low-density amorphous InGaZnO4 (5.53 g/cm³), Ga atom (bonded to 4 O; 3.69 Å from the defect) at interstitial H (charge -1; as H on metal; nearest metals In at 1.7 Å, Ga at 2.9 Å, In at 2.9 Å, Ga at 3.4 Å and Ga at 3.5 Å) by LAK on r2SCAN geometries (remark: such values missed their lab check; a learned potential made the glass; usually not the lowest form at this charge; includes a lasting rearrangement of the glass; the sign means little, as η is near 1) -> nuclear quadrupole coupling constant C_Q of ⁷¹Ga 18.2 MHz
non-crystalline Al2O3 with 7.2 F atoms per square nanometre, reaction Al* + 3 F* + Ga(NMe2)3(g) → Al vacancy + AlF2(NMe2)(g) + GaF(NMe2)2(g) at a top Al atom (originally bonded to 2 O and 2 F), cell area 1.11 nm² by RPBE//r2SCAN+rVV10 (remark: r2SCAN+rVV10 missed its lab check on which materials etch; one patch of a glass that a learned potential made; the surface is metastable, as it has a lower form) -> total reaction energy per atom removed 1.76 eV
fluorinated monoclinic HfO2(-111), with 18.3 F per nm², surface Hf atom (bonded to 3 O and 4 F, and to O of the adsorbate; 2.1 Å below the adsorbate-free surface's top heavy atom) beside intact adsorbed acetic acid, coverage 0.76 per nm² by r2SCAN+rVV10 (remark: the surface is metastable, as it has a lower form; a bond of the surface opens) -> shortest Hf–O bond length 1.96 angstrom, d_max(Hf–O) 2.31 angstrom, shortest Hf–F bond length 2.06 angstrom, d_max(Hf–F) 2.40 angstrom, hafnium–oxygen bond distance to the adsorbate 2.16 angstrom
Ru (ruthenium) in P63/mmc, open [1-100] step on the (0001) surface, unreconstructed monatomic steps, vicinal (11-28) surface, terrace width 5.4 Å, averaged over the two alternating steps by PBEsol (remark: such dipoles came out smaller than the few measured ones) -> step dipole moment per repeat unit (positive when it reduces the work function) 0.392 D
a-SiO2 surface at a free OH coverage of 1.4 per nm², one impact of a neutral 25 eV Ar atom, incident along the normal, aimed at a point 0.1 Å from the highest Si atom, on a line that passes 1.28 Å from O at the top and 1.96 Å from H 0.1 Å above the top, slab at 0 K, depths below the host's highest atom, negative above it by r2SCAN molecular dynamics (remark: one trajectory, not a mean; a learned potential made the glass) -> potential energy change at 65.8 fs 10.69 eV, potential energy change at 80.8 fs 12.40 eV, potential energy change at 95.8 fs 13.05 eV, potential energy change at 136 fs 10.24 eV
wurtzite-type AlN with Sc substituting 41.7% of the cations in c-axis-oriented columns, stress: 0, cell: Al28Sc20N48, polarization switching: homogeneous, path: via layered hexagonal by r2SCAN+rVV10 -> volume per cation site at the transition state 22.43 Å³, transition-state c/a ratio 1.261, theoretical band gap Eg (at the transition state) 1.50 eV
hydrogen-passivated Si(100)-2×1 surface with a single H on every dimer atom, Cl atom (bonded to Si of the surface) of the adsorbed product of the step Si-H* + MoCl5 → Si-Cl* + MoHCl4, surface coverage 0.85 nm⁻² by PBEsol ΔSCF on r2SCAN+rVV10 geometries (remark: the product may have lower forms) -> Cl 2p3/2 binding energy (referenced to the vacuum level of the adsorbate-free surface, calibrated to one measured line) 203.77 eV
rhombohedral barium titanate, Cr_Ba defect by DD-RSH-CAM -> nearest-neighbor Cr-O distance (charge state +3) 1.50 angstrom, off-centre displacement of the Cr atom at charge +3 1.24 angstrom, nearest-neighbor Cr-O distance (charge state +1) 1.84 angstrom, off-centre displacement of the Cr atom at charge +1 1.03 angstrom, nearest-neighbor Cr-O distance (charge state 0) 2.03 angstrom, off-centre displacement of the Cr atom at charge 0 1.23 angstrom
gas-phase dissociative ionization e⁻ + GaMe2(CH2Ph) → GaMe(CH2Ph)⁺ + CH3 + 2 e⁻ by ωB97M-V//ωB97X-D3(BJ) (remark: not checked against measurements) -> Eth (thermochemical, 0 K) 8.97 eV
4H-SiC in P63mc, Au on Si's site, on the hexagonal site of Si, net spin 1 μB at charge -2 and 0 μB at charge -3 by HISS (remark: such values missed their lab check) -> vertical emission energy for recombination of a conduction band electron with the defect in charge state -2 0.41 eV, vertical optical ionization energy, electron to the conduction band, initial charge state -3 0.98 eV, vertical emission energy for radiative hole capture at charge state -3 2.71 eV, E_abs for hole photoemission to the valence band from q = -2 (vertical) 3.27 eV
diamond (carbon), Hg_C defect, total magnetic moment 1 μB for q = -1 and 0 μB for q = -2 by r2SCAN (remark: such values missed their lab check) -> photoluminescence linewidth at 0 K for recombination of a conduction-band electron with the defect in charge state -1 0.14 eV
NiAl (nickel monoaluminide) in Pm-3m, P_i defect, energetically most favorable site, gaseous P2 as the P reservoir by RPBE on rescaled r2SCAN geometries (remark: not checked against measurements) -> heat of solution without zero-point correction 3.04 eV, ZPE-corrected solution energy (ZPE from r2SCAN) 3.09 eV
beta-silicon nitride in P63/m, Na_Si defect by HSE06 (remark: this charge state isn't settled) -> nearest-neighbor Na-N distance (charge state +3) 2.30 angstrom, off-centre displacement of the Na atom at charge +3 2.57 angstrom, nearest-neighbor Na-N distance (charge state 0) 2.38 angstrom, off-centre displacement of the Na atom at charge 0 2.26 angstrom, nearest-neighbor Na-N distance (charge state -1) 2.22 angstrom, off-centre displacement of the Na atom at charge -1 2.14 angstrom
a single Ru adatom on one layer of pseudomorphic Ni on Co(0001) by RPBE (remark: not checked against measurements; the added element's arrangement is assumed) -> lowest hopping diffusion barrier 0.115 eV
a shorted capacitor of tetragonal (P4mm) PbZr0.5Ti0.5O3 (001) between Pt(001) electrodes, 17 cation planes thick, ending in (Zr,Ti)O2, ordered alloy, fcc Pt strained to fit the film, abrupt single-domain model, at the interface that the polarization points away from by r2SCAN+rVV10 (remark: not checked against measurements) -> interfacial Ti–Pt contact density (Ti in the film, Pt in the electrode) 12.6 per nm², minimum distance between Ti in the film and Pt in the electrode 3.15 angstrom, mean contact distance between the film's titanium and the electrode's platinum atoms 3.15 angstrom
CH3I adsorbate on (021)-oriented C49 TiSi2 terminated by its Si plane (lattice constants a < c < b) by detailed balance with unit sticking on rev-vdW-DF2 (remark: this method missed its lab check on binding energies) -> log10 k_des(200 °C) in s⁻¹ 10.0, log10 k_des(300 °C) in s⁻¹ 10.8, log10 k_des(400 °C) in s⁻¹ 11.4
amorphous In-Ga-Zn oxide (In:Ga:Zn = 1:3:2), O atom (neighbours Ga at 1.92 Å (which has 4 O), Ga at 1.94 Å (4 O), Zn at 2.00 Å (4 O), In at 2.27 Å (5 O); 2.62 Å from the defect) at an O vacancy holding one H (charge +1; as H on metal; the missing O was bonded to 2 In, 1 Ga and 1 Zn; nearest metals Ga at 1.7 Å, In at 2.1 Å, In at 2.6 Å, Zn at 2.6 Å and Ga at 3.7 Å) by r2SCAN (remark: not checked against measurements; a learned potential made the glass; without the cell's charged background, about 0.2 eV higher per unit of positive charge; with the core hole its sign may differ) -> initial-state chemical shift of the O 1s binding energy from its mean in the defect-free film 1.00 eV, initial-state O 1s core-level shift (CLS) from the same atom's binding energy in the pristine structure 0.36 eV
gaseous SnCl(NMe2), name: chloro(dimethylamido)tin by ωB97M-V//ωB97X-D3(BJ) -> lowest-energy spin multiplicity 1
Gd-doped wurtzite AlN with Gd on 33.3% of cation sites, zero stress, single Al32Gd16N48 SQS, homogeneous polarization switching via the nonpolar h-BN-like phase by r2SCAN (remark: not checked against measurements) -> transition-state energy for polarization switching, relative to the initial polar state 254.2 meV per formula unit, energy difference between the reversed and initial states at fixed dopant positions 2.5 meV per formula unit
pair of neutral H and Sb atoms in vacuum, b = 0 trajectory on the lowest electronic state found, as a function of relative translational energy by scalar-relativistic LDA (remark: not checked against measurements) -> internuclear separation at closest approach for E = 1000 eV 0.2039 angstrom, internuclear separation at closest approach for E = 3000 eV 0.109 angstrom
gas-phase reaction SnH3(OMe) → SnH2 + MeOH by transition-state theory on ωB97M-V//PBE0-D3(BJ) (remark: not checked against measurements) -> log10[k∞(200 °C)/s⁻¹] -8.8, log10[k∞(300 °C)/s⁻¹] -4.9, log10[k∞(400 °C)/s⁻¹] -2.1
In-Ga-Zn oxide (amorphous, 2:1:1 metal atomic ratio), O atom (bonded to 2 Ga and 1 Zn; 3.63 Å from the defect) at interstitial H (charge -1; as a hydroxyl; nearest metals In at 2.6 Å, In at 2.6 Å, Ga at 2.6 Å, In at 3.0 Å and In at 3.1 Å) by HSE06 on r2SCAN geometries (remark: such values missed their lab check; a learned potential made the glass; it may ionize in a larger cell; metals trap two of the electrons, and in HSE06 such forms are almost never as stable as charge +1; includes a lasting rearrangement of the glass) -> NQCC C_Q for ¹⁷O 4.55 MHz
Mo (110), bare, diethylzinc adsorbed, supercell area of 1.12 nm² by transition-state theory on optB88-vdW//r2SCAN+rVV10 (remark: not checked against measurements) -> Arrhenius activation energy for molecular desorption (250 °C) 1.64 eV, log10 of the rate coefficient for molecular desorption in s⁻¹ at 150 °C -2.4, log10 of the rate coefficient for molecular desorption in s⁻¹ at 250 °C 1.4, log10 of the rate coefficient for molecular desorption in s⁻¹ at 350 °C 3.9, log10 of the rate coefficient for molecular desorption in s⁻¹ at 450 °C 5.7
hexagonal AlN (layered, sheets fixed flat) with an average Sc cation-site occupancy of 25% and the dopants limited to every second layer perpendicular to c, Al36Sc12N48 cell at its equilibrium lattice parameters by r2SCAN+rVV10 -> lattice parameter a 3.400 angstrom, lattice constant c 4.250 angstrom
amorphous Ta50C25N25 by r2SCAN (remark: not checked against measurements; a learned potential made the glass) -> density 13.26 g/cm³, rough bulk modulus 240 GPa
diamond-cubic Ge in Fd-3m, Ir on Ge's site, net spin 1 μB at charge 0 and 0 μB at charge -1 by DD-r2SCAN + one-dimensional multiphonon theory with HSE06 coupling (remark: the spin is unsure; the carrier changes its orbital on the way; from an extrapolated curve; other routes probably dominate; such values missed their lab check badly, and real capture can be far faster) -> direct multiphonon-emission cross section for valence-band hole capture at 300 K, q = -1 1.9e-16 cm²
one W atom on free-standing monolayer 1H-MoS2 with two S vacancies, one in each face and as close as they can be, at 2% biaxial tension, where it lands, in a periodic sheet of 79 atoms by HSE06+rVV10 on r2SCAN+rVV10 geometries -> top filled electronic level, measured from the vacuum level on the side where the atom sits -5.75 eV, absolute LUMO level on the vacuum scale, atom side -4.69 eV
formation of the Cl⁺ fragment ion from gaseous POCl3⁺ by neutral loss of POCl2 by ωB97M-V//ωB97X-D3(BJ) (remark: not checked against measurements) -> dissociation energy D_0 5.70 eV
single As-for-Si substitution in the top atomic layer of the Si-terminated (112) facet of tetragonal-phase MoSi2 by RPBE on rescaled rev-vdW-DF2 geometries (remark: the same calculation in rev-vdW-DF2 missed its lab check on pure metals) -> E_subst for As replacing Si, with μ(As) = E(AsH3, gas) − (3/2)E(H2, gas) and μ(Si) = E(solid Si) per atom -0.91 eV, segregation energy ΔE_seg referenced to a like site 4.4 Å beneath the surface (negative values favour this site) -1.24 eV
individual Cu atom on a free-standing graphene membrane with one C vacancy, its 3 undercoordinated neighbours replaced by N by rev-vdW-DF2 on r2SCAN+rVV10 geometries (remark: not checked against measurements; leaving the opening costs more) -> trans-sheet penetration energy barrier measured from the as-landed position 1.20 eV
H_i near the Al2O3/GaN(0001) interface, z = 3.7 Å into the a-Al2O3 from interface 1, GaN Ga face (0001) against amorphous Al2O3, coordination 1 O (q = +1) and 1 Al (q = -1) by TASK (remark: one site in one model; a metastable level in HSE06; the same calculation in HSE06 missed its lab check) -> 0/-1 CTL relative to the GaN VBM 0.35 eV
In-Ga-Zn oxide (amorphous, 3:1:2 metal atomic ratio), O atom (bonded to 1 Ga and 3 Zn; 3.10 Å from the defect) at an O vacancy holding one H (charge +1; as H on metal; the missing O was bonded to 1 In, 1 Ga and 2 Zn; nearest metals Ga at 1.7 Å, In at 2.2 Å, Zn at 2.9 Å, Zn at 3.0 Å and Zn at 3.0 Å) by LAK on r2SCAN geometries (remark: such values missed their lab check; a learned potential made the glass; includes a lasting rearrangement of the glass) -> NQCC C_Q for ¹⁷O -3.10 MHz